formula, space group, system, theory, remark, result
orthorhombic CaTiO3, "Pnma, no. 62", "fluorine-on-oxygen substitution (F(O)), site 4c at 0.48 0.25 0.58", r2SCAN with HSE06 band edges, "further charges may be stable; By its imaginary polar vibration the perfect crystal would distort at 0 K, and these numbers are for the undistorted form", (+/0) defect level above the top of the valence band 3.92 eV; (+/0) defect level below the bottom of the conduction band 0.00 eV
MgZnSe2 (magnesium zinc selenide), "Pmc21, no. 26", aluminum-on-magnesium substitution (Al(Mg)), DD-RSH-CAM, -, (+/0) defect level above the top of the valence band 3.76 eV; (+/0) defect level below the bottom of the conduction band 0.04 eV; (0/-) defect level above the top of the valence band 3.79 eV; (0/-) defect level below the bottom of the conduction band 0.01 eV
SnTe (tin telluride), "Pnma, no. 62", lithium-on-tin substitution (Li(Sn)), hybrid DFT (HSE06), -, (0/-) defect level above the top of the valence band 0.00 eV; (0/-) defect level below the bottom of the conduction band 0.47 eV
Fr2ZrW3O12 (francium zirconium tungsten oxide), "C2, no. 5", zirconium vacancy defect (Vac(Zr)), hybrid DFT (HSE06), -, (0/-) defect level above the top of the valence band 2.05 eV; (0/-) defect level below the bottom of the conduction band 2.34 eV